Computed values

Compound & Space group & Theory & Remark & E$_{mix}$ (ref. Ta$_{2}$Au and Ta$_{2}$Ag, both C2/m) [meV/atom] \\
\hline
Ta8AgAu3 & P1 & HSE & doubtful: it includes the strain energy of another functional's geometry & -0.815 \\